First-principles data

[GGA-PBEsol] PdRuSc₂ (P4/mmm, No. 123): ΔHf = -0.80 eV per atom
[optB88-vdW] Br₅PSr₄ (C2/m, No. 12) (remark: doubtful: it includes the strain energy of another functional's geometry): ΔHf = -2.42 eV per atom
[GGA-PBEsol] RuSn₂Y (Cmcm, No. 63): ΔHf = -0.58 eV per atom
[vdW-DF3-opt2] TiNbWAl (F-43m) (remark: doubtful: it includes the strain energy of another functional's geometry): ΔHf = -0.18 eV per atom